According to PET-OMat-S (machine-learned potential), hexagonal TaTiSi (space group P-62m, no. 189) has a volume per atom of 15.8 Å3/atom.
At the GGA-PBEsol level, triclinic MnCr2Se4 (space group P-1, no. 2) (-3% biaxial strain in the (001) plane) shows a volume per atom of 17.8 Å3/atom.
At the LDA level, tetragonal NbWO4 (space group P-42_1m, no. 113) shows a volume per atom of 11.2 Å3/atom.
According to GGA-PBEsol, MgZnTe2 (space group R3m) (+1.5% biaxial strain in the (0001) plane) has a volume per atom of 31.1 Å3/atom.